Crystal	Symmetry	Case	Functional	Remark	Bulk elastic modulus [GPa]	expt.
titanium	No. 225	-	r2SCAN	-	112	Ti (P63/mmc): bulk modulus = 105.1 GPa (300 K)
Sr$_2$InSbO$_6$	No. 123	-	MACE-MPA-0+D3(BJ) (machine-learned potential)	-	125	-
niobium iron antimonide	No. 216	-	PBEsol	-	184	-
NbCoCu	Imma	-	PET-OMat-S (machine-learned potential)	-	179	-
In$_4$Se$_3$S	No. 156	-	PBE+D3(BJ)	-	29	-
TaSiC2	P3m1	-	PBEsol	-	215	-
LuPd$_4$P$_2$	No. 136	-	PBEsol	-	168	-
cubic BaZrO3	Pm-3m	-	PBEsol	doubtful: two programs disagree under PBEsol	163	-
PbMg$_4$S$_5$	No. 139	-	PET-MAD-S 1.6 (machine-learned potential)	-	72	-
V$_4$HfCN$_4$	No. 160	-	MACE-MPA-0 (machine-learned potential)	-	251	-
Ga$_2$Al$_2$As$_3$Sb	No. 6	-	LDA	-	69	-
ZnHgS$_2$	No. 156	on the lattice of CdHgS2	optB88-vdW	-	32	-
strontium cerate	No. 156	-	PBE	-	100	SrCeO3 (GdFeO3-type perovskite, Pnma): bulk modulus = 110 GPa (isothermal, from high-pressure compression)
SnSi$_5$	No. 156	-	PBEsol	-	79	-
cubic SrTiO3	Pm-3m	-	PBEsol	-	186	bulk modulus = 174.1 GPa (adiabatic)
sodium fluoride	No. 216	-	PET-MAD-S 1.6 (machine-learned potential)	-	37	NaF (Fm-3m): bulk modulus = 46.5 GPa (ultrasonic)
iron palladium	No. 187	-	PBEsol	-	194	-
Pt$_3$Fe$_2$Ni	No. 25	-	MACE-MPA-0 (machine-learned potential)	-	214	-
Na$_2$SrSnO$_4$	No. 187	-	MACE-MPA-0 (machine-learned potential)	-	62	-
B$_2$NP	No. 160	-	PET-OMAD-S (machine-learned potential)	-	220	-
ScAlTa$_2$O$_8$	No. 44	-	SevenNet-0 (machine-learned potential)	-	197	-
MoFe$_2$Al	No. 139	-	EAM (force field)	doubtful	147	-
LuBiAl2O6	P4/mmm	-	SevenNet-0 (machine-learned potential)	-	211	-
Ga5PAs4	R3m	-	GFN1-xTB (tight binding)	-	59	-